Relaxed structures from a DFT study of SiH3 adsorbed on Si-terminated TaSi2(10-12) precovered with 3.9 N(CH3)2 per nm²

They can include metastable forms and reference structures, such as a clean host or a free molecule. Learned potentials proposed many of the starting structures, and made any amorphous part.

A slab (C12H39N6Si61Ta27), relaxed in rev-vdW-DF2 with the first 45 atoms held:
145
Lattice="14.3049 0 0 -4.6427 10.6756 0 0 0 25" pbc="T T F"
Si 10.787 1.638 6
Si 6.519 2.264 6.038
Si -0.298 5.197 6
Si 9.74 5.822 6.038
Si 2.923 8.755 6
Si -1.344 9.381 6.038
Si 13.721 0.529 6.488
Si 2.636 4.087 6.488
Si 5.857 7.646 6.488
Ta 8.317 0.564 6.88
Si 4.068 1.101 6.86
Ta 11.538 4.123 6.88
Si 7.289 4.66 6.86
Ta 0.454 7.681 6.88
Si 10.509 8.218 6.86
Ta 0.257 3.004 7.31
Ta 3.478 6.563 7.31
Ta 6.698 10.121 7.31
Ta 1.67 0.107 7.74
Ta 4.891 3.665 7.74
Ta 8.112 7.224 7.74
Si 9.069 3.049 7.759
Si -2.015 6.607 7.759
Si 1.205 10.166 7.759
Si 12.182 1.921 8.132
Si 1.098 5.48 8.132
Si 4.319 9.038 8.132
Si 6.761 2.045 8.581
Si 2.493 2.671 8.62
Si 9.981 5.604 8.581
Si 5.714 6.229 8.62
Si -1.103 9.162 8.581
Si 8.935 9.788 8.62
Si 9.695 0.936 9.069
Si -1.389 4.494 9.069
Si 1.831 8.053 9.069
Si 0.042 1.508 9.442
Si 3.263 5.067 9.442
Si 6.483 8.625 9.442
Ta 4.291 0.971 9.461
Ta 7.512 4.53 9.461
Ta 10.733 8.088 9.461
Ta 10.536 3.411 9.891
Ta -0.548 6.97 9.891
Ta 2.672 10.528 9.891
Ta 11.946 0.519 10.29
Si 5.049 3.444 10.316
Ta 0.868 4.083 10.3
Si 8.272 7.022 10.338
Ta 4.09 7.649 10.315
Si -2.819 10.569 10.33
Si 8.174 2.287 10.71
Si 11.395 5.869 10.723
Si 0.301 9.459 10.694
Si 12.772 3.09 11.171
Si 5.917 6.039 11.236
Si 1.723 6.654 11.171
Si 9.146 9.56 11.203
Si 4.912 10.2 11.164
Si 2.67 2.45 11.277
Si 8.933 4.901 11.573
Si -2.187 8.514 11.723
Si 5.644 1.364 11.815
Ta 0.249 1.429 12.006
Ta 3.517 4.997 12.029
Ta 6.751 8.531 11.97
Si 2.523 9.005 12.059
Si 10.368 1.918 12.208
Si -0.675 5.455 12.164
Ta 6.571 3.799 12.345
Ta 3.34 0.228 12.44
Ta 9.721 7.349 12.581
Ta 0.107 7.978 12.841
Si 12.162 0.279 12.882
Ta 7.929 0.872 12.906
Si 1.099 3.965 12.916
Ta 11.137 4.46 12.913
Si 4.116 2.769 13.208
Si -3.793 9.877 13.173
Si 7.323 6.237 13.319
Si 4.707 7.048 13.298
Si -2.201 6.807 13.451
Si 4.623 9.385 13.453
Si 1.106 10.247 13.547
Si 8.764 3.312 13.668
Si 12.805 2.567 13.786
Si 2.025 6.43 13.79
N 3.447 1.58 14.507
Si 9.456 5.589 14.528
H 9.859 7.379 14.462
H 1.35 2.017 14.555
H 11.18 4.825 14.737
N 6.05 6.603 14.758
N -1.198 7.431 14.825
H 10.59 1.261 14.966
N 8.596 1.984 14.953
H 6.831 8.578 14.967
H -1.996 9.385 15.006
H 5.287 4.656 15.069
H 13.683 0.159 15.214
H 5.44 1.225 15.163
C 2.16 1.707 15.22
H -0.464 5.464 15.178
N 13.02 2.153 15.491
H 6.71 2.767 15.477
N 2.382 6.308 15.523
H 1.9 0.724 15.645
C 4.434 1.342 15.578
H 2.808 4.269 15.58
C 5.745 5.471 15.649
C 6.492 7.743 15.596
C -1.665 8.559 15.647
C 9.767 1.45 15.662
C -0.788 6.349 15.743
H 2.214 8.394 15.74
C 13.344 0.838 16.012
C 7.563 2.272 15.955
H 9.441 5.731 16.031
H 4.18 0.427 16.137
H 9.494 0.495 16.147
H 2.237 2.427 16.052
H 6.67 5.103 16.122
H 12.259 3.984 16.181
H 7.337 7.424 16.23
H 5.664 8.083 16.241
H 4.44 2.193 16.288
C 2.475 5.069 16.255
C 2.417 7.499 16.35
H -2.503 8.249 16.302
H -0.829 8.91 16.276
H 7.226 1.335 16.432
H 10.103 2.162 16.437
H 5.046 5.798 16.433
H -1.638 6.072 16.391
H 0.038 6.697 16.375
H 12.461 0.378 16.503
C 12.766 3.093 16.566
H 7.966 2.941 16.741
H 1.501 4.764 16.696
H -0.158 0.901 16.772
H 3.413 7.625 16.823
H -0.599 3.404 17.068
H 3.197 5.141 17.09
H 1.675 7.465 17.174
H 12.119 2.637 17.34

A slab (C12H39N6Si61Ta27), relaxed in rev-vdW-DF2 with the first 45 atoms held:
145
Lattice="14.3049 0 0 -4.6427 10.6756 0 0 0 25" pbc="T T F"
Si 10.787 1.638 6
Si 6.519 2.264 6.038
Si -0.298 5.197 6
Si 9.74 5.822 6.038
Si 2.923 8.755 6
Si -1.344 9.381 6.038
Si 13.721 0.529 6.488
Si 2.636 4.087 6.488
Si 5.857 7.646 6.488
Ta 8.317 0.564 6.88
Si 4.068 1.101 6.86
Ta 11.538 4.123 6.88
Si 7.289 4.66 6.86
Ta 0.454 7.681 6.88
Si 10.509 8.218 6.86
Ta 0.257 3.004 7.31
Ta 3.478 6.563 7.31
Ta 6.698 10.121 7.31
Ta 1.67 0.107 7.74
Ta 4.891 3.665 7.74
Ta 8.112 7.224 7.74
Si 9.069 3.049 7.759
Si -2.015 6.607 7.759
Si 1.205 10.166 7.759
Si 12.182 1.921 8.132
Si 1.098 5.48 8.132
Si 4.319 9.038 8.132
Si 6.761 2.045 8.581
Si 2.493 2.671 8.62
Si 9.981 5.604 8.581
Si 5.714 6.229 8.62
Si -1.103 9.162 8.581
Si 8.935 9.788 8.62
Si 9.695 0.936 9.069
Si -1.389 4.494 9.069
Si 1.831 8.053 9.069
Si 0.042 1.508 9.442
Si 3.263 5.067 9.442
Si 6.483 8.625 9.442
Ta 4.291 0.971 9.461
Ta 7.512 4.53 9.461
Ta 10.733 8.088 9.461
Ta 10.536 3.411 9.891
Ta -0.548 6.97 9.891
Ta 2.672 10.528 9.891
Ta 11.953 0.517 10.289
Si 5.034 3.446 10.295
Ta 0.864 4.079 10.286
Si 8.271 7.014 10.315
Ta 4.094 7.656 10.29
Si -2.84 10.582 10.315
Si 8.177 2.311 10.702
Si 11.4 5.861 10.698
Si 0.311 9.432 10.71
Si 12.773 3.056 11.145
Si 2.694 2.476 11.21
Si 5.904 6.022 11.22
Si 1.703 6.647 11.174
Si 4.922 10.207 11.168
Si 9.113 9.578 11.357
Si 8.891 4.87 11.628
Si 5.659 1.373 11.744
Si -2.167 8.501 11.72
Ta 0.281 1.428 11.989
Ta 3.505 4.967 12.012
Ta 6.718 8.519 12.024
Si 10.378 1.9 12.222
Si -0.656 5.446 12.166
Si 2.506 9.053 12.193
Ta 6.516 3.808 12.347
Ta 3.291 0.263 12.375
Ta 9.766 7.261 12.479
Si 12.219 0.418 12.918
Ta 7.944 0.874 12.876
Si 1.155 3.984 12.887
Ta 11.166 4.446 12.872
Si 4.336 7.561 12.886
Ta 0.131 7.952 12.873
Si 4.051 2.686 13.198
Si 7.344 6.247 13.226
Si -3.74 9.906 13.329
Si -2.175 6.813 13.435
Si 8.762 3.265 13.599
Si 0.886 10.364 13.57
Si -1.052 3.051 13.799
Si 5.222 9.959 13.797
Si 2.202 6.57 13.878
H 9.938 7.325 14.334
Si 9.452 5.544 14.474
H 11.129 4.85 14.701
N 6.639 0.442 14.831
N -1.182 7.401 14.834
H 4.473 5.148 14.932
H 8.423 8.704 14.933
H 5.863 2.421 14.982
N -4.176 9.948 15.024
H -0.564 5.393 15.126
H -1.707 9.43 15.105
H 2.756 9.174 15.253
H 1.854 0.805 15.436
H 1.456 3.063 15.385
H 5.793 7.589 15.433
N -0.655 2.991 15.521
N 2.779 6.259 15.521
N 5.557 9.678 15.501
C 6.209 1.605 15.63
C -0.894 6.253 15.715
C -1.534 8.533 15.701
C 9.023 9.265 15.658
C 3.852 5.327 15.822
C 2.416 10.07 15.786
C 1.083 0.205 15.942
H 9.993 1.062 15.874
H 11.612 2.864 16.039
H 9.398 5.73 15.967
C 0.647 3.289 16.096
H 8.364 10.009 16.142
H 7.067 1.975 16.217
H 3.469 4.342 16.16
C 5.774 8.411 16.163
H 0.314 0.878 16.348
H 5.388 1.325 16.317
H -1.806 5.973 16.273
H -2.43 8.301 16.304
C 10.305 0.14 16.392
H 0.739 4.354 16.38
H -0.122 6.526 16.439
H 9.368 8.565 16.45
H -0.689 8.727 16.384
H 1.566 9.806 16.443
H 3.233 10.447 16.413
C 12.595 2.976 16.52
H 1.477 7.606 16.468
H 4.499 5.732 16.622
C 2.235 6.858 16.722
H 6.73 8.395 16.721
H 11.342 0.283 16.752
H -3.089 10.353 16.797
H 4.968 8.207 16.897
H 0.824 2.695 17.01
H 12.579 3.912 17.113
H 12.735 2.14 17.232
H 9.67 0.014 17.292
H 3.034 7.365 17.297
H 1.782 6.105 17.4

A slab (C12H39N6Si61Ta27), relaxed in rev-vdW-DF2 with the first 45 atoms held:
145
Lattice="14.3049 0 0 -4.6427 10.6756 0 0 0 25" pbc="T T F"
Si 10.787 1.638 6
Si 6.519 2.264 6.038
Si -0.298 5.197 6
Si 9.74 5.822 6.038
Si 2.923 8.755 6
Si -1.344 9.381 6.038
Si 13.721 0.529 6.488
Si 2.636 4.087 6.488
Si 5.857 7.646 6.488
Ta 8.317 0.564 6.88
Si 4.068 1.101 6.86
Ta 11.538 4.123 6.88
Si 7.289 4.66 6.86
Ta 0.454 7.681 6.88
Si 10.509 8.218 6.86
Ta 0.257 3.004 7.31
Ta 3.478 6.563 7.31
Ta 6.698 10.121 7.31
Ta 1.67 0.107 7.74
Ta 4.891 3.665 7.74
Ta 8.112 7.224 7.74
Si 9.069 3.049 7.759
Si -2.015 6.607 7.759
Si 1.205 10.166 7.759
Si 12.182 1.921 8.132
Si 1.098 5.48 8.132
Si 4.319 9.038 8.132
Si 6.761 2.045 8.581
Si 2.493 2.671 8.62
Si 9.981 5.604 8.581
Si 5.714 6.229 8.62
Si -1.103 9.162 8.581
Si 8.935 9.788 8.62
Si 9.695 0.936 9.069
Si -1.389 4.494 9.069
Si 1.831 8.053 9.069
Si 0.042 1.508 9.442
Si 3.263 5.067 9.442
Si 6.483 8.625 9.442
Ta 4.291 0.971 9.461
Ta 7.512 4.53 9.461
Ta 10.733 8.088 9.461
Ta 10.536 3.411 9.891
Ta -0.548 6.97 9.891
Ta 2.672 10.528 9.891
Ta 11.942 0.528 10.29
Si 5.047 3.455 10.302
Ta 0.868 4.091 10.301
Si 8.264 7.005 10.294
Ta 4.082 7.641 10.29
Si -2.828 10.561 10.285
Si 8.187 2.304 10.705
Si 11.402 5.864 10.718
Si 0.329 9.424 10.695
Si 12.78 3.083 11.193
Si 5.913 6.05 11.212
Si 1.69 6.635 11.16
Si 9.119 9.6 11.222
Si 4.905 10.196 11.179
Si 2.67 2.509 11.333
Si 8.929 4.941 11.706
Si -2.193 8.471 11.708
Si 5.695 1.345 11.764
Ta 0.297 1.414 12.005
Ta 3.533 4.994 11.978
Ta 6.731 8.533 11.999
Si 10.382 1.917 12.217
Si -0.736 5.462 12.209
Si 2.47 9.033 12.227
Ta 3.295 0.237 12.312
Ta 6.541 3.835 12.329
Ta 9.729 7.387 12.36
Ta 0.056 7.958 12.823
Si 12.172 0.338 12.891
Ta 7.973 0.87 12.895
Si 1.11 3.939 12.932
Ta 11.173 4.392 12.886
Si 4.287 7.471 12.894
Si 7.329 6.247 13.148
Si -3.739 9.819 13.146
Si 4.216 2.758 13.286
Si 8.765 3.28 13.522
Si -2.34 6.796 13.567
Si 0.827 10.301 13.636
Si 1.945 6.284 13.766
Si 5.102 9.757 13.804
Si 12.953 2.589 13.853
H 8.109 1.102 14.804
N 9.811 4.002 14.843
N -1.234 7.576 14.817
N 4.127 2.741 15.03
H 9.06 5.994 14.982
H -2.063 9.526 14.992
H 2.689 1.218 15.156
H -0.44 5.654 15.213
H 6.045 7.347 15.201
H 8.877 10.656 15.152
H 10.569 2.068 15.296
Si 6.716 0.459 15.363
N 13.32 2.059 15.505
H 5.965 3.716 15.527
N 2.371 6.03 15.47
N 5.452 9.357 15.488
H 1.679 4.059 15.641
H 4.528 4.762 15.604
C 9.367 5.167 15.632
H 3.228 7.952 15.632
C -1.677 8.722 15.629
C 3.36 1.792 15.816
C 10.193 2.958 15.813
C 4.895 3.738 15.791
C -0.746 6.555 15.758
C 13.732 0.733 15.923
C 6.195 8.179 15.904
H 7.286 8.373 15.97
H 0.512 0.689 16.156
H 6.295 1.582 16.244
H -0.815 9.115 16.195
H 2.61 10.057 16.242
H 9.43 0.516 16.277
H -1.197 3.994 16.303
C 1.951 4.912 16.279
H 8.522 4.895 16.293
H 10.211 5.516 16.253
H 0.114 6.958 16.312
C 2.831 7.149 16.269
H -2.47 8.417 16.338
H 4.006 1.069 16.355
H 9.32 2.683 16.436
H 10.977 3.346 16.475
H -1.541 6.288 16.482
H 2.733 2.303 16.567
C -0.9 2.986 16.616
C 5.381 10.322 16.57
H 13.186 0.439 16.841
H 11.03 0.002 16.869
H 4.814 3.518 16.867
H 1.079 5.158 16.919
H 3.64 6.82 16.949
H 2.028 7.583 16.903
H 5.846 7.852 16.901
H 0.128 3.034 17.021
H 2.761 4.6 16.962
H 12.748 2.667 17.451
H 4.908 9.867 17.461

A slab (C12H39N6Si61Ta27), relaxed in rev-vdW-DF2 with the first 45 atoms held:
145
Lattice="14.3049 0 0 -4.6427 10.6756 0 0 0 25" pbc="T T F"
Si 10.787 1.638 6
Si 6.519 2.264 6.038
Si -0.298 5.197 6
Si 9.74 5.822 6.038
Si 2.923 8.755 6
Si -1.344 9.381 6.038
Si 13.721 0.529 6.488
Si 2.636 4.087 6.488
Si 5.857 7.646 6.488
Ta 8.317 0.564 6.88
Si 4.068 1.101 6.86
Ta 11.538 4.123 6.88
Si 7.289 4.66 6.86
Ta 0.454 7.681 6.88
Si 10.509 8.218 6.86
Ta 0.257 3.004 7.31
Ta 3.478 6.563 7.31
Ta 6.698 10.121 7.31
Ta 1.67 0.107 7.74
Ta 4.891 3.665 7.74
Ta 8.112 7.224 7.74
Si 9.069 3.049 7.759
Si -2.015 6.607 7.759
Si 1.205 10.166 7.759
Si 12.182 1.921 8.132
Si 1.098 5.48 8.132
Si 4.319 9.038 8.132
Si 6.761 2.045 8.581
Si 2.493 2.671 8.62
Si 9.981 5.604 8.581
Si 5.714 6.229 8.62
Si -1.103 9.162 8.581
Si 8.935 9.788 8.62
Si 9.695 0.936 9.069
Si -1.389 4.494 9.069
Si 1.831 8.053 9.069
Si 0.042 1.508 9.442
Si 3.263 5.067 9.442
Si 6.483 8.625 9.442
Ta 4.291 0.971 9.461
Ta 7.512 4.53 9.461
Ta 10.733 8.088 9.461
Ta 10.536 3.411 9.891
Ta -0.548 6.97 9.891
Ta 2.672 10.528 9.891
Ta 11.946 0.52 10.291
Si 5.049 3.444 10.316
Ta 0.868 4.083 10.3
Si 8.272 7.022 10.338
Ta 4.09 7.649 10.315
Si -2.819 10.569 10.33
Si 8.174 2.287 10.71
Si 11.395 5.869 10.723
Si 0.3 9.459 10.693
Si 12.772 3.09 11.171
Si 5.918 6.04 11.237
Si 1.723 6.654 11.17
Si 9.147 9.561 11.203
Si 4.912 10.2 11.164
Si 2.671 2.45 11.276
Si 8.933 4.901 11.573
Si -2.187 8.514 11.724
Si 5.643 1.364 11.816
Ta 0.251 1.43 12.006
Ta 3.518 4.998 12.029
Ta 6.752 8.532 11.97
Si 2.522 9.005 12.057
Si 10.369 1.917 12.208
Si -0.675 5.455 12.164
Ta 6.572 3.799 12.345
Ta 3.341 0.228 12.44
Ta 9.722 7.349 12.581
Ta 0.107 7.978 12.841
Si 12.164 0.281 12.883
Ta 7.929 0.871 12.905
Si 1.101 3.966 12.916
Ta 11.137 4.46 12.913
Si 4.115 2.77 13.207
Si -3.793 9.878 13.174
Si 7.326 6.238 13.319
Si 4.71 7.047 13.3
Si -2.2 6.806 13.452
Si 4.621 9.383 13.452
Si 1.105 10.246 13.546
Si 8.765 3.311 13.668
Si 12.806 2.569 13.786
Si 2.029 6.433 13.79
N 3.447 1.58 14.506
Si 9.456 5.589 14.528
H 9.863 7.378 14.462
H 1.348 2.01 14.555
H 11.183 4.828 14.736
N 6.054 6.604 14.758
N -1.195 7.429 14.825
H 10.592 1.257 14.964
N 8.597 1.982 14.953
H 6.831 8.581 14.965
H -1.994 9.383 15.007
H 5.297 4.656 15.069
H 13.687 0.165 15.218
H 5.441 1.227 15.161
C 2.161 1.705 15.22
H -0.457 5.464 15.177
N 13.019 2.157 15.492
H 6.714 2.767 15.48
N 2.383 6.305 15.523
H 1.904 0.721 15.648
C 4.435 1.345 15.577
H 2.835 4.269 15.575
C 6.496 7.745 15.596
C -1.661 8.557 15.648
C 9.769 1.446 15.661
C 5.751 5.473 15.65
C -0.782 6.348 15.742
H 2.2 8.387 15.749
C 13.346 0.843 16.014
C 7.566 2.269 15.956
H 9.443 5.731 16.031
H 4.182 0.43 16.138
H 9.495 0.49 16.145
H 2.235 2.426 16.052
H 6.676 5.107 16.125
H 12.254 3.988 16.18
C 2.485 5.062 16.249
H 7.344 7.428 16.227
H 5.67 8.084 16.244
H 4.443 2.196 16.286
H -2.496 8.247 16.305
H -0.823 8.91 16.274
H 7.227 1.331 16.431
H 10.105 2.157 16.437
H 5.049 5.797 16.431
H -1.632 6.071 16.391
H 0.043 6.697 16.374
C 2.417 7.492 16.354
H 12.464 0.381 16.505
C 12.763 3.098 16.566
H 7.97 2.935 16.744
H 1.51 4.742 16.678
H -0.158 0.91 16.775
H 3.415 7.625 16.818
H -0.603 3.411 17.067
H 3.197 5.141 17.091
H 1.683 7.449 17.186
H 12.117 2.642 17.34

A slab (C12H39N6Si61Ta27), relaxed in rev-vdW-DF2 with the first 45 atoms held:
145
Lattice="14.3049 0 0 -4.6427 10.6756 0 0 0 25" pbc="T T F"
Si 10.787 1.638 6
Si 6.519 2.264 6.038
Si -0.298 5.197 6
Si 9.74 5.822 6.038
Si 2.923 8.755 6
Si -1.344 9.381 6.038
Si 13.721 0.529 6.488
Si 2.636 4.087 6.488
Si 5.857 7.646 6.488
Ta 8.317 0.564 6.88
Si 4.068 1.101 6.86
Ta 11.538 4.123 6.88
Si 7.289 4.66 6.86
Ta 0.454 7.681 6.88
Si 10.509 8.218 6.86
Ta 0.257 3.004 7.31
Ta 3.478 6.563 7.31
Ta 6.698 10.121 7.31
Ta 1.67 0.107 7.74
Ta 4.891 3.665 7.74
Ta 8.112 7.224 7.74
Si 9.069 3.049 7.759
Si -2.015 6.607 7.759
Si 1.205 10.166 7.759
Si 12.182 1.921 8.132
Si 1.098 5.48 8.132
Si 4.319 9.038 8.132
Si 6.761 2.045 8.581
Si 2.493 2.671 8.62
Si 9.981 5.604 8.581
Si 5.714 6.229 8.62
Si -1.103 9.162 8.581
Si 8.935 9.788 8.62
Si 9.695 0.936 9.069
Si -1.389 4.494 9.069
Si 1.831 8.053 9.069
Si 0.042 1.508 9.442
Si 3.263 5.067 9.442
Si 6.483 8.625 9.442
Ta 4.291 0.971 9.461
Ta 7.512 4.53 9.461
Ta 10.733 8.088 9.461
Ta 10.536 3.411 9.891
Ta -0.548 6.97 9.891
Ta 2.672 10.528 9.891
Ta 11.949 0.524 10.28
Si 5.042 3.447 10.298
Ta 0.868 4.09 10.305
Si 8.278 7.022 10.295
Ta 4.078 7.634 10.282
Si -2.827 10.556 10.305
Si 8.191 2.309 10.693
Si 11.399 5.869 10.711
Si 0.32 9.416 10.715
Si 4.902 10.17 11.12
Si 12.772 3.084 11.184
Si 1.683 6.646 11.181
Si 9.148 9.595 11.209
Si 2.642 2.451 11.254
Si 5.89 6.066 11.303
Si 5.687 1.319 11.72
Si 8.929 4.91 11.726
Si -2.194 8.485 11.748
Ta 0.265 1.399 11.994
Ta 3.498 4.994 11.994
Ta 6.749 8.549 11.963
Si 10.351 1.912 12.174
Si -0.738 5.463 12.193
Si 2.497 9.034 12.198
Ta 6.536 3.807 12.325
Ta 3.317 0.229 12.391
Ta 9.743 7.381 12.352
Ta 7.921 0.867 12.848
Si 12.172 0.372 12.865
Si 1.06 3.91 12.931
Ta 11.162 4.368 12.874
Si 4.305 7.46 12.916
Ta 0.076 7.949 12.89
Si 4.173 2.784 13.119
Si -3.79 9.807 13.216
Si 7.353 6.326 13.288
Si -2.339 6.769 13.544
Si 5.144 9.901 13.509
Si 8.745 3.254 13.567
Si 0.925 10.31 13.626
Si 12.955 2.584 13.818
Si 1.9 6.236 13.833
Si 2.922 1.185 14.742
N 6.734 0.491 14.823
H 3.712 2.669 14.752
N 9.914 3.863 14.861
N -1.268 7.421 14.877
H 5.88 2.434 15.007
N 6.969 6.509 14.991
H 10.485 1.823 15.145
H 5.826 4.755 15.146
H -0.523 5.463 15.122
H 9.365 5.893 15.171
H 8.055 8.303 15.175
H -2.137 9.327 15.164
H 2.993 9.291 15.237
H 8.367 10.656 15.211
H 1.633 1.742 15.259
N 13.402 2.038 15.454
H 2.359 3.863 15.492
N 2.243 5.95 15.543
C 6.358 1.669 15.63
C 10.3 2.731 15.735
C 9.613 5.002 15.75
C 6.046 5.67 15.717
C -0.886 6.288 15.742
C 7.316 7.707 15.731
C -1.729 8.503 15.758
C 2.722 10.213 15.76
H 5.086 6.197 15.886
H 6.424 8.347 15.913
C 13.17 0.723 16.008
H 3.671 0.794 15.992
H -0.039 3.876 15.99
H 7.274 2.115 16.054
H 1.684 7.893 16.07
C 2.615 4.695 16.155
H 3.638 10.663 16.178
H 11.21 2.992 16.291
H -1.759 5.939 16.325
H 3.692 4.625 16.402
H 8.774 4.76 16.429
H 10.506 5.213 16.362
H -0.101 6.593 16.444
H -2.517 8.139 16.445
H -0.88 8.88 16.354
H 5.682 1.383 16.454
H 9.491 2.522 16.46
C -0.441 2.973 16.46
C 2.265 7.054 16.475
H 14.045 0.395 16.603
H 2.027 9.979 16.589
H 12.281 0.698 16.676
H 6.454 5.386 16.709
H 3.293 7.415 16.69
H 7.744 7.44 16.718
H 0.373 2.517 17.053
H 2.055 4.555 17.101
H -1.238 3.276 17.175
H 1.819 6.756 17.445

A slab (C12H36N6Si60Ta27), relaxed in rev-vdW-DF2 with the first 45 atoms held:
141
Lattice="14.3049 0 0 -4.6427 10.6756 0 0 0 25" pbc="T T F"
Si 10.787 1.638 6
Si 6.519 2.264 6.038
Si -0.298 5.197 6
Si 9.74 5.822 6.038
Si 2.923 8.755 6
Si -1.344 9.381 6.038
Si 13.721 0.529 6.488
Si 2.636 4.087 6.488
Si 5.857 7.646 6.488
Ta 8.317 0.564 6.88
Si 4.068 1.101 6.86
Ta 11.538 4.123 6.88
Si 7.289 4.66 6.86
Ta 0.454 7.681 6.88
Si 10.509 8.218 6.86
Ta 0.257 3.004 7.31
Ta 3.478 6.563 7.31
Ta 6.698 10.121 7.31
Ta 1.67 0.107 7.74
Ta 4.891 3.665 7.74
Ta 8.112 7.224 7.74
Si 9.069 3.049 7.759
Si -2.015 6.607 7.759
Si 1.205 10.166 7.759
Si 12.182 1.921 8.132
Si 1.098 5.48 8.132
Si 4.319 9.038 8.132
Si 6.761 2.045 8.581
Si 2.493 2.671 8.62
Si 9.981 5.604 8.581
Si 5.714 6.229 8.62
Si -1.103 9.162 8.581
Si 8.935 9.788 8.62
Si 9.695 0.936 9.069
Si -1.389 4.494 9.069
Si 1.831 8.053 9.069
Si 0.042 1.508 9.442
Si 3.263 5.067 9.442
Si 6.483 8.625 9.442
Ta 4.291 0.971 9.461
Ta 7.512 4.53 9.461
Ta 10.733 8.088 9.461
Ta 10.536 3.411 9.891
Ta -0.548 6.97 9.891
Ta 2.672 10.528 9.891
Ta 11.945 0.523 10.284
Si 5.049 3.446 10.305
Ta 0.868 4.078 10.288
Si 8.253 6.99 10.293
Ta 4.091 7.642 10.291
Si -2.823 10.587 10.313
Si 8.175 2.321 10.701
Si 11.411 5.871 10.689
Si 0.315 9.423 10.715
Si 2.692 2.474 11.219
Si 12.774 3.067 11.165
Si 1.688 6.642 11.186
Si 4.922 10.208 11.166
Si 5.9 6.016 11.27
Si 9.098 9.599 11.304
Si 5.67 1.362 11.737
Si 8.862 4.896 11.729
Si -2.172 8.466 11.744
Ta 0.291 1.434 11.99
Ta 3.498 4.965 12.016
Ta 6.728 8.51 12.001
Si 10.357 1.894 12.19
Si -0.717 5.478 12.197
Si 2.496 9.048 12.194
Ta 9.736 7.325 12.324
Ta 3.305 0.255 12.371
Ta 6.534 3.785 12.371
Ta 11.146 4.409 12.78
Si 12.234 0.422 12.913
Ta 7.949 0.873 12.861
Si 1.113 3.994 12.893
Si 4.339 7.552 12.886
Ta 0.098 7.949 12.893
Si 4.067 2.678 13.188
Si 7.371 6.217 13.212
Si -3.744 9.867 13.261
Si -2.33 6.785 13.537
Si 0.903 10.359 13.581
Si 8.899 3.285 13.65
Si -1.105 3.105 13.838
Si 5.251 9.938 13.768
Si 2.16 6.525 13.876
N 6.68 0.449 14.824
N -1.191 7.455 14.834
H 9.464 7.654 14.883
N -4.162 9.66 14.942
H 5.876 2.417 14.986
H 4.403 5.071 14.962
H -0.531 5.45 15.149
H -1.696 9.5 15.147
H 2.807 9.183 15.245
H 1.389 3.043 15.428
H 5.514 7.527 15.441
H 8.238 8.835 15.403
H 1.33 0.818 15.464
N 2.726 6.223 15.523
C 9.316 8.591 15.456
N 5.647 9.624 15.457
C 6.255 1.612 15.628
N -0.719 3.047 15.556
C -0.919 6.298 15.722
C -1.464 8.602 15.722
H 10.475 1.022 15.764
C 3.78 5.276 15.845
C 2.516 10.099 15.776
C 0.644 0.07 15.882
H 11.537 3.143 16.038
H 13.989 0.571 16.105
C 5.661 8.357 16.147
H 7.125 2.002 16.183
C 0.588 3.192 16.168
H 3.377 4.306 16.201
H -1.851 5.99 16.23
C 10.613 0.075 16.309
H 5.462 1.322 16.343
H -0.555 8.796 16.319
H 3.386 10.484 16.325
H 1.458 7.623 16.434
H -2.295 8.377 16.413
C 12.515 3.09 16.539
H -0.194 6.584 16.489
H 9.579 8.366 16.509
H 1.716 9.861 16.501
H 0.712 4.204 16.602
H 4.431 5.683 16.641
H 11.666 0.026 16.655
C 2.188 6.855 16.709
H 6.62 8.189 16.676
H -3.572 10.371 16.835
H 4.858 8.311 16.912
H 0.732 2.466 16.989
H 9.972 0.103 17.215
H 12.535 2.196 17.193
H -1.692 3.976 17.196
H 2.996 7.344 17.286
H 1.704 6.125 17.39
